Calculated properties

## sodium nickel titanium chloride (NaNiTiCl7) (space group C2/m, #12)
DFT (PBE) results
formation energy: -1.31 eV/atom

## U2AsN2 (space group I4/mmm, #139)
r2SCAN meta-GGA results
formation energy: -1.55 eV/atom

## LiRa2IO6 (space group Fm-3m, #225)
r2SCAN meta-GGA results
formation energy: -1.93 eV/atom

## PdICl (space group P21/c, #14)
r²SCAN+rVV10 results
formation energy: -0.47 eV/atom